Calculated properties

TiC(110)/FE-Hf₀.₅Zr₀.₅O₂(001) (Pca2_1)/TiC(110) junction at zero bias (short circuit), 8 cation planes thick, ordered alloy, rock-salt TiC strained to fit the film, single domain, polarization counted from cubic fluorite, planes counted from the interface that the polarization points away from by r2SCAN+rVV10 (remark: not checked against measurements; an electrode reconstructed; an interface reacted) -> mean Bader charge per cation in cation plane 7 2.64 e, mean Bader charge per cation in cation plane 8 2.40 e
a shorted capacitor of wurtzite Al0.67Sc0.33N (0001) between Pt(111) electrodes, 8 cation planes thick, ordered alloy with zigzag chains of the rarer cation, fcc Pt strained to fit the film, abrupt single-domain model, with Nb in place of the metal of the electrode's first plane at its top interface, polarized toward the top interface, planes counted from the interface that the polarization points away from by r2SCAN+rVV10 (remark: not checked against measurements; an electrode reconstructed) -> mean Bader charge per cation in cation plane 7 2.23 e, mean Bader charge per cation in cation plane 8 1.97 e
shorted thin-film capacitor of wurtzite-structured Al₀.₆₇Sc₀.₃₃N(0001) with Ti-terminated TiN(111) as top and bottom electrodes, 8 cation planes thick, ordered alloy with zigzag chains of the rarer cation, rock-salt TiN strained to fit the film, abrupt single-domain model, polarized from bottom to top, with one added N atom in the layer of cation plane 2 from the bottom, one per 55 Å², neutral cell, planes counted from the interface that the polarization points away from by r2SCAN+rVV10 (remark: not checked against measurements; the electrode is strained by up to 5.6%) -> mean Bader charge per cation in cation plane 7 2.22 e, mean Bader charge per cation in cation plane 8 1.76 e
shorted thin-film capacitor of wurtzite-structured Ga₀.₆₇Sc₀.₃₃N(0001) with Si-terminated NiSi₂(111) as top and bottom electrodes, 8 cation planes thick, ordered alloy with zigzag chains of the rarer cation, fluorite-type NiSi2 strained to fit the film, abrupt single-domain model, planes counted from the interface that the polarization points away from by r2SCAN+rVV10 (remark: not checked against measurements) -> mean Bader charge per cation in cation plane 7 1.69 e, mean Bader charge per cation in cation plane 8 1.50 e
short-circuited MIM structure (insulator: wurtzite AlN(0001), electrodes: RhAl(110)), 8 cation planes thick, CsCl-type RhAl strained to fit the film, abrupt single-domain model, polarized from bottom to top, with one N vacancy in the outermost layer at the bottom interface, one per 83 Å², neutral cell, planes counted from the interface that the polarization points away from by r2SCAN+rVV10 (remark: not checked against measurements; the electrode is strained by up to 6.4%; an electrode reconstructed) -> mean Bader charge per cation in cation plane 7 2.40 e, mean Bader charge per cation in cation plane 8 2.23 e
shorted thin-film capacitor of wurtzite-structured ZnO(0001) with N-terminated TiN(111) as top and bottom electrodes, 8 cation planes thick, rock-salt TiN strained to fit the film, single domain, planes counted from the interface that the polarization points away from by r2SCAN+rVV10 (remark: not checked against measurements; an electrode reconstructed; an interface reacted) -> mean Bader charge per cation in cation plane 7 1.27 e, mean Bader charge per cation in cation plane 8 1.28 e
W(110)/w-AlN(0001)/W(110) capacitor in short circuit, 8 cation planes thick, bcc W strained to fit the film, abrupt single-domain model, polarized from bottom to top, with one N vacancy in the layer of cation plane 7 from the bottom, one per 42 Å², neutral cell, planes counted from the interface that the polarization points away from by r2SCAN+rVV10 (remark: not checked against measurements) -> mean Bader charge per cation in cation plane 7 2.20 e, mean Bader charge per cation in cation plane 8 2.14 e
ferroelectric o-phase (Pca21) ZrO₂ (001) layer between two grounded Mo (110) contacts, 8 cation planes thick, bcc Mo strained to fit the film, abrupt single-domain model, polarization counted from cubic fluorite, polarized from bottom to top, with one O moved from the film's outermost layer into the electrode at the top interface, one per 80 Å², neutral cell, planes counted from the interface that the polarization points away from by r2SCAN+rVV10 (remark: not checked against measurements) -> mean Bader charge per cation in cation plane 7 2.67 e, mean Bader charge per cation in cation plane 8 2.21 e
a shorted capacitor of tetragonal (P4mm) PbZr0.5Ti0.5O3 (001) between Co-ended CoAl(001) electrodes, 17 cation planes thick, ending in PbO, ordered alloy, CsCl-type CoAl strained to fit the film, abrupt single-domain model, planes counted from the interface that the polarization points away from by r2SCAN+rVV10 (remark: not checked against measurements) -> mean Bader charge per cation in cation plane 7 1.40 e, mean Bader charge per cation in cation plane 8 2.46 e, mean Bader charge per cation in cation plane 9 1.40 e, mean Bader charge per cation in cation plane 10 2.46 e, mean Bader charge per cation in cation plane 11 1.40 e, mean Bader charge per cation in cation plane 12 2.46 e
Al(111)/w-AlN(0001)/Al(111) capacitor in short circuit, 8 cation planes thick, fcc Al strained to fit the film, abrupt single-domain model, polarized from bottom to top, with one N vacancy in the outermost layer at the top interface, one per 58 Å², neutral cell, planes counted from the interface that the polarization points away from by r2SCAN+rVV10 (remark: not checked against measurements; an electrode reconstructed) -> mean Bader charge per cation in cation plane 7 2.30 e, mean Bader charge per cation in cation plane 8 1.82 e